DFT results

crystal & symmetry & system & method & remark & result \\
\hline
B11 TiAg & P4/nmm & - & r2SCAN-L & doubtful: the average over energy may be far from the value at the Fermi level itself, and can even change the other way & electronic DOS in a window of about ±0.4 eV centered on the Fermi energy 0.584 states/eV per atom \\
Au1 B2 & P6/mmm & - & PBEsol+SOC & - & electronic DOS in a window of about ±0.4 eV centered on the Fermi energy 0.342 states/eV per atom \\
Hf1 S4 V1 & P$\bar{3}$m1 & - & rMS-RPBEl & - & electronic DOS in a window of about ±0.4 eV centered on the Fermi energy 0.369 states/eV per atom; DOS spin polarization near E$_F$ 85.89 %; largest atomic spin magnetic moment 1.309 Bohr magnetons \\
VZnCd2 & P4/mmm & - & vdW-DF-C09 & - & electronic DOS in a window of about ±0.4 eV centered on the Fermi energy 0.676 states/eV per atom \\
Ti4Mn3Rh & P4/mmm & - & DFT-LDA & - & electronic DOS in a window of about ±0.4 eV centered on the Fermi energy 0.888 states/eV per atom \\
O8 Si2 Ti1 W1 & Imm2 & superlattice with a 1 + 1 repeat & r2SCAN meta-GGA & doubtful & electronic DOS in a window of about ±0.4 eV centered on the Fermi energy 0.293 states/eV per atom; largest atomic spin magnetic moment 0.322 Bohr magnetons \\
L10 TiIr & - & - & DFT (PBEsol) & - & electronic DOS in a window of about ±0.4 eV centered on the Fermi energy 0.922 states/eV per atom \\
Co1 Pd1 Si2 & P2$_1$ & - & DFT (PBEsol) & - & electronic DOS in a window of about ±0.4 eV centered on the Fermi energy 0.385 states/eV per atom \\
Al1 Co1 Ru1 Ta1 & F$\bar{4}$3m & - & HSE06 hybrid DFT & - & electronic DOS in a window of about ±0.4 eV centered on the Fermi energy 0.239 states/eV per atom; DOS spin polarization near E$_F$ 99.56 %; largest atomic spin magnetic moment 1.472 Bohr magnetons \\
gallium & Cmcm & - & DFT (PBEsol) & - & electronic DOS in a window of about ±0.4 eV centered on the Fermi energy 0.349 states/eV per atom \\
TaTiMn4B2 & C2/m & 2 + 2 superlattice & DFT (PBEsol) & - & electronic DOS in a window of about ±0.4 eV centered on the Fermi energy 0.838 states/eV per atom; DOS spin polarization near E$_F$ 0.89 %; largest atomic spin magnetic moment 0.361 Bohr magnetons \\
niobium monocarbide & P$\bar{6}$m2 & - & r2SCAN meta-GGA & - & electronic DOS in a window of about ±0.4 eV centered on the Fermi energy 0.719 states/eV per atom \\
Au1 Sn1 & P6/mmm & superlattice with a 3 + 3 repeat & DFT-LDA & - & electronic DOS in a window of about ±0.4 eV centered on the Fermi energy 0.458 states/eV per atom \\
Fe1 Ge2 La2 Ru1 & P2$_1$/m & superlattice with a 2 + 2 repeat & DFT-LDA & - & electronic DOS in a window of about ±0.4 eV centered on the Fermi energy 0.815 states/eV per atom \\
Cu6 Ge1 Si1 & P2$_1$/m & superlattice with a 2 + 2 repeat & r2SCAN meta-GGA & doubtful: differences from other cells or methods may come from unequal k-meshes, smearings or other settings & electronic DOS in a window of about ±0.4 eV centered on the Fermi energy 0.268 states/eV per atom \\
In1 Ni2 Y1 & Pmma & - & MS-PBEl & - & electronic DOS in a window of about ±0.4 eV centered on the Fermi energy 0.666 states/eV per atom \\
Ag2 Cu2 Ga1 In1 Sc2 & P$\bar{4}$m2 & superlattice with a 1 + 1 repeat & DFT-LDA & - & electronic DOS in a window of about ±0.4 eV centered on the Fermi energy 0.365 states/eV per atom \\
Ca2 Cu1 Ni3 Si2 & P3m1 & - & DFT (PBEsol) & - & electronic DOS in a window of about ±0.4 eV centered on the Fermi energy 0.504 states/eV per atom; shear modulus (VRH average) 44.40 GPa; Young's modulus E in the Hill approximation 113.3 GPa; elastic constant C$_{11}$ 215.6 GPa; elastic constant C$_{12}$ 77.97 GPa; elastic constant C$_{13}$ 27.39 GPa \\
Al2 Ge1 La1 Zn1 & I4mm & - & DFT (PBEsol) & - & electronic DOS in a window of about ±0.4 eV centered on the Fermi energy 0.445 states/eV per atom \\
Bi1 In1 Sn1 & P3m1 & - & HSE06 hybrid DFT & - & electronic DOS in a window of about ±0.4 eV centered on the Fermi energy 0.466 states/eV per atom \\
Ga2 Ni3 Ta1 & P4/mmm & - & r2SCAN meta-GGA & - & electronic DOS in a window of about ±0.4 eV centered on the Fermi energy 0.660 states/eV per atom \\
B2 C1 Ni1 Pt1 Y1 & Cmme & superlattice with a 1 + 1 repeat & MN12-L & - & electronic DOS in a window of about ±0.4 eV centered on the Fermi energy 0.349 states/eV per atom \\
Ge1 Ir1 Pd1 Si1 Ti2 & Pm & superlattice with a 1 + 1 repeat & DFT (PBEsol) & - & electronic DOS in a window of about ±0.4 eV centered on the Fermi energy 0.649 states/eV per atom \\
ThSi2-type yttrium disilicide & - & - & r2SCAN+SOC & - & electronic DOS in a window of about ±0.4 eV centered on the Fermi energy 0.412 states/eV per atom \\
Al2 Ca1 Pd4 Sr1 & Pmm2 & superlattice with a 1 + 1 repeat & r2SCAN meta-GGA & - & electronic DOS in a window of about ±0.4 eV centered on the Fermi energy 0.352 states/eV per atom \\
Zr3N & R-3c & - & DFT (PBEsol) & - & electronic DOS in a window of about ±0.4 eV centered on the Fermi energy 0.794 states/eV per atom \\
Ga2 Pt2 Y1 & P4/nmm & - & TPSS & - & electronic DOS in a window of about ±0.4 eV centered on the Fermi energy 0.500 states/eV per atom \\
Heusler VRu$_2$Si & - & - & MS2 & not the ground state & electronic DOS in a window of about ±0.4 eV centered on the Fermi energy 0.483 states/eV per atom; DOS spin polarization near E$_F$ 94.41 %; largest atomic spin magnetic moment 0.969 Bohr magnetons \\
delta-WN & P-6m2 & - & DFT (PBEsol) & - & electronic DOS in a window of about ±0.4 eV centered on the Fermi energy 0.505 states/eV per atom \\
Mn2 Re1 Ta4 W1 & Pmm2 & - & r2SCAN meta-GGA & - & electronic DOS in a window of about ±0.4 eV centered on the Fermi energy 0.446 states/eV per atom \\
Fe1 Se2 Zr6 & P$\bar{6}$2m & - & DFT (PBEsol) & - & electronic DOS in a window of about ±0.4 eV centered on the Fermi energy 0.811 states/eV per atom \\
Ni4 Si1 & I4/m & - & PBEsol+SOC & - & electronic DOS in a window of about ±0.4 eV centered on the Fermi energy 1.147 states/eV per atom \\